{"compound": "Al3ScZn2O8", "space_group": "Cm, #8", "method": "DFT-PBE", "mean Sc-site bond distance (CN = 6) [Å]": 2.151}
{"compound": "Fe2PtPd", "space_group": "Pmmm", "method": "EAM (force field)", "frequency of the lowest Γ-point optical mode (negative values denote imaginary frequencies) [1/cm]": 81.80}
{"compound": "K3S2O", "space_group": "P3", "system": "+0.8% biaxial strain in the (0001) plane", "method": "SevenNet-l3i5 (machine-learned potential)", "strain energy [meV per atom]": 0.516, "average in-plane normal stress (+ tensile, − compressive) [GPa]": 0.378}
{"compound": "B2 AlPt", "method": "DFT-PBE", "remark": "without LO-TO splitting", "highest Γ-point phonon frequency [1/cm]": 212}
{"compound": "ordered Sn0.75Si0.25C", "space_group": "P-43m, #215", "method": "PET-OMAD-S (machine-learned potential)", "theoretical Vickers hardness (H_v, empirical model) [GPa]": 13.29, "longitudinal sound velocity v_l (polycrystalline) [km s⁻¹]": 6.505, "aggregate shear-wave velocity V_S [km s⁻¹]": 3.749, "elastic Debye temperature θ_D [K]": 510.3}
{"compound": "NaFe2O3", "space_group": "P-3m1", "system": "-0.75% uniaxial strain along [1-100]", "method": "DFT-PBE", "remark": "not the ground state", "highest spin magnetic moment among all atomic sites [Bohr magnetons]": 3.635, "strain energy [meV per atom]": 0.320, "uniaxial stress (+ tensile, − compressive) [GPa]": -1.311}
{"compound": "Si2C", "space_group": "P3m1, #156", "system": "at 6 GPa", "method": "DFT-PBEsol", "unit-cell parameter a [Å]": 3.011, "c lattice constant [Å]": 18.49, "density ρ [g/cm³]": 3.119, "mean NN distance [Å]": 1.962, "minimum distance from Si to its nearest neighbors [Å]": 1.851, "maximum distance from Si to its first-shell neighbors [Å]": 2.496}
{"compound": "Al10CuPt4", "space_group": "I4/mmm, #139", "system": "-2.4% uniaxial deformation along [110]", "method": "DFT-PBE", "unit-cell parameter a [Å]": 4.143, "c lattice constant [Å]": 29.97, "density ρ [g/cm³]": 7.195, "mean NN distance [Å]": 2.550, "minimum distance from Pt to its nearest neighbors [Å]": 2.561, "maximum distance from Pt to its first-shell neighbors [Å]": 2.569}
{"compound": "ordered Cd0.5Zn0.5S0.5Se0.5", "space_group": "Pmm2, #25", "system": "+1.6% (001) biaxial strain, out-of-plane dimension fixed", "method": "DFT-PBE", "effective mass of electrons [m_e]": 0.10}
{"compound": "ordered SnSi1.5Ge0.5Sb4", "space_group": "Pm, #6", "method": "DFT-r2SCAN", "atomic volume [Å^3/atom]": 31.6}
{"compound": "MgCa2F6", "space_group": "Immm, #71", "method": "DFT-PBE", "calculated minimum direct band gap [eV]": 6.997}
{"compound": "ordered Ga0.5AlIn0.5O3", "space_group": "R3, #146", "system": "+2.25% [1-100]/[0001] shear strain", "method": "DFT-r2SCAN", "remark": "doubtful", "hole effective mass (harmonic mean over directions) [m_e]": 1.808}